r²SCAN run on HfNbSnB (P-3m1) finished: 5d-projected local density of states at the Fermi level per eV per hafnium atom = 0.42, 4d-projected local density of states at the Fermi level per eV per niobium atom = 1.03, 5s-projected local density of states at the Fermi level per eV per tin atom = 0.025, 5p-projected local density of states at the Fermi level per eV per tin atom = 0.20, 2p-projected local density of states at the Fermi level per eV per boron atom = 0.074
r²SCAN run on Ti6VTe2 (P-62m) finished: shear elastic modulus = 48.5 GPa, Young's modulus of elasticity = 127 GPa, Poisson's coefficient ν = 0.31, ρ = 6.08 g cm⁻³, bulk modulus = 112 GPa, universal elastic anisotropy index = 0.50
r²SCAN run on rhombohedral RhIrPt2 intermetallic (#160) finished: elastic stiffness constant C11 = 479 GPa, elastic stiffness constant C12 = 223 GPa, elastic stiffness constant C13 = 199 GPa, elastic stiffness constant C33 = 464 GPa, elastic stiffness constant C44 = 91.3 GPa, elastic stiffness constant C14 = 21.6 GPa
r²SCAN+rVV10 run on K2AgRhCl6 (P-3m1) finished: mean atomic volume = 26.2 Å3/atom
r²SCAN+rVV10 run on rhombohedral potassium silver indium chloride KAg2InCl6 (#146) finished: 3p orbital population per K atom (occupied states) = 6.0, VBM-referenced center of mass of the occupied K 3p partial DOS = -12.47 eV, 4d orbital population per Ag atom (occupied states) = 9.9, VBM-referenced center of mass of the occupied Ag 4d partial DOS = -1.88 eV, 5s orbital population per In atom (occupied states) = 0.8, VBM-referenced center of mass of the occupied In 5s partial DOS = -7.32 eV
r²SCAN run on cubic TiCoPtGa intermetallic (#216) finished: plasma energy ħω_p = 1.73 eV, rms band velocity at the Fermi level = 3.00 ×10⁵ m/s, product of resistivity and mean free path = 50.4 ×10⁻¹⁶ Ω m², charge-current spin polarization Pj = 100 %
r²SCAN run on monoclinic Hf3O3N2 (#8) finished: conduction-band effective mass = 1.20 m0
r²SCAN run on trigonal Ta3VCr8 intermetallic (#156) finished: optical absorption per unit volume of a small spherical particle in water between 400 and 700 nm = 7.6 μm²/μm³, optical absorption per unit volume of a small spherical particle in water between 700 and 1350 nm = 3.0 μm²/μm³
r²SCAN+U shifted to the HSE06 gap run on tetragonal barium manganese fluoride Ba2MnF6 (#139) finished: E_onset (direct absorption, α = 1/μm) = 6.25 eV, theoretical optical absorption onset relative to Eg = 1.11 eV, E_onset (direct absorption, α = 10/μm) = 6.62 eV, α_dir(589 nm) = 0.00 per μm, ideal solar cell efficiency for a 0.5 μm thick absorber with direct absorption only = 0.0 %
r²SCAN run on La2Pt4ZnGe3 (P-4m2) finished: nearest-neighbour bond length d(Pt–Ge) = 2.47 Å, nearest-neighbour bond length d(Pt–Zn) = 2.54 Å, nearest-neighbour bond length d(La–Zn) = 3.32 Å
r²SCAN run on tetragonal zirconium antimonide Zr3Sb (#82) finished: mean Bader effective charge QB of Zr = 0.65 e, mean Bader effective charge QB of Sb = -1.94 e
r²SCAN run on tetragonal LaMgZr2 intermetallic (#99) finished: 5d orbital population per La atom (occupied states) = 2.7, lanthanum 5d band centre (filled states only, Fermi level at zero) = -1.23 eV, 4f orbital population per La atom (occupied states) = 0.1, lanthanum 4f band centre (filled states only, Fermi level at zero) = -0.70 eV, 4d orbital population per Zr atom (occupied states) = 3.1, zirconium 4d band centre (filled states only, Fermi level at zero) = -1.40 eV